First-principles data

Ta5WMo6 [Immm], neutral O interstitial, 24-atom cell, from the pure elements / vdW-DF-cx (remark: doubtful: it includes the strain energy of another functional's geometry) / defect formation energy -1.45 eV
BiSn3Mg4Sr2 [No. 115], neutral vacant Mg site (site 2 of 3), 30-atom cell, from the pure elements / r²SCAN+SOC (remark: doubtful: it includes the strain energy of another functional's geometry) / defect formation energy 1.68 eV
Zn5Cd2BeTe8 [No. 160], neutral vacant Zn site (site 3 of 5), 48-atom cell, from the pure elements / PET-OMat-S+D3(BJ) (machine-learned potential) / defect formation energy 1.81 eV
V2ZnO6 [No. 38], neutral vacant O site (2-fold site), 36-atom cell, from the pure elements / optPBE-vdW (remark: doubtful: it includes the strain energy of another functional's geometry) / defect formation energy 4.68 eV
ZnCuNiY [No. 160], neutral vacant Zn site, 32-atom cell, from the pure elements / MACE-MPA-0 (machine-learned potential) / defect formation energy 1.75 eV
Al3InPAs3 [No. 25], neutral As-on-P antisite defect, 32-atom cell, from the pure elements / HSE06 / defect formation energy 0.14 eV
CrN2 [No. 194], neutral vacant Cr site, 54-atom cell, N-rich / PBEsol / defect formation energy 4.94 eV
SnCaBa2Te4 [No. 10], neutral vacant Te site (next to 3 Ba, 2 Ca and 1 Sn), 32-atom cell, from the pure elements / PBEsol / defect formation energy 3.51 eV
Zn4Rh2GeSi [No. 187], neutral interstitial Ge, 32-atom cell, from the pure elements / r²SCAN+SOC / defect formation energy 2.16 eV
ZrTl2Se3 [No. 11], neutral vacant Zr site, 24-atom cell, from the pure elements / OFR2 (remark: doubtful: it includes the strain energy of another functional's geometry) / defect formation energy 6.70 eV
FrOsF6 [R-3], neutral F interstitial, 24-atom cell, from the pure elements / HSE06 (remark: doubtful: it includes the strain energy of another functional's geometry) / defect formation energy 1.26 eV
SrLaRu2Si2 [P4mm], neutral Ru-on-La antisite, 24-atom cell, from the pure elements / r²SCAN+SOC / defect formation energy 4.02 eV
NbLi3O4 [No. 31], neutral interstitial O, 32-atom cell, from the pure elements / rVV10 (remark: doubtful: it includes the strain energy of another functional's geometry) / defect formation energy 1.13 eV
L10 IrTa, neutral vacant Ta site, 32-atom cell, Ta-rich / r2SCAN / defect formation energy 2.46 eV
Mg8LaZn4 [I4/mmm], neutral Mg vacancy (12-fold site), 52-atom cell, from the pure elements / vdW-DF2 (remark: doubtful: it includes the strain energy of another functional's geometry) / defect formation energy 0.68 eV
Ni2Mo3N [No. 213], neutral H in an interstitial position, 24-atom cell, from the pure elements / MACE-MPA-0 (machine-learned potential) / defect formation energy 0.09 eV
Ga3In2Sb5 [No. 119], neutral vacant In site, 30-atom cell, from the pure elements / SG4 (remark: doubtful: it includes the strain energy of another functional's geometry) / defect formation energy 2.00 eV
PtMo12Ge3 [No. 47], neutral vacant Mo site (site 3 of 5), 32-atom cell, from the pure elements / PBEsol / defect formation energy 2.75 eV
BaLaNiBiO6 [Cm], neutral O vacancy (site 2 of 4), 30-atom cell, from the pure elements / r2SCAN / defect formation energy 1.41 eV
Hf3S2SeTe3, neutral Se-on-Te antisite in a sheet, 36-atom cell, from the pure elements / SevenNet-0 (machine-learned potential) / defect formation energy -0.90 eV
ZnNaRbS2 [No. 15], neutral vacant S site, 30-atom cell, from the pure elements / PET-OMat-S (machine-learned potential) / defect formation energy 3.47 eV
GaIn6NAs6 [No. 8], neutral vacant As site (site 3 of 6), 42-atom cell, from the pure elements / r2SCAN (remark: doubtful) / defect formation energy 2.45 eV
Zn9Cu2Hf3 [No. 12], neutral O in an interstitial position, 28-atom cell, from the pure elements / r2SCAN (remark: doubtful) / defect formation energy -3.22 eV
Sn3CoIr2Sc3 [No. 189], neutral Sn-on-Ir antisite defect, 27-atom cell, from the pure elements / PET-OMat-S (machine-learned potential) / defect formation energy 1.28 eV